Simulation summary

P63mc MgTe(10-10) on P42/mnm SnO2(100)
functional: r²SCAN+rVV10 with HSE06 band edges
ΔEv (MgTe relative to SnO2): 2.83 eV
ΔEc (MgTe relative to SnO2): 3.09 eV

YOF (0001) on AgScO2 (0001)
functional: r²SCAN+rVV10 with HSE06 band edges
ΔEv (YOF relative to AgScO2): -3.49 eV
ΔEc (YOF relative to AgScO2): -0.355 eV

AlTaO4 (010) on AlSb (110)
functional: r²SCAN+rVV10 with HSE06 band edges
ΔEv (AlTaO4 relative to AlSb): -4.02 eV
ΔEc (AlTaO4 relative to AlSb): -0.594 eV

P21/c Ca3WO6(010) on Fd-3m Si(100), fit 4
functional: r²SCAN+rVV10 with HSE06 band edges
ΔEv (Ca3WO6 relative to Si): -4.05 eV
ΔEc (Ca3WO6 relative to Si): -0.542 eV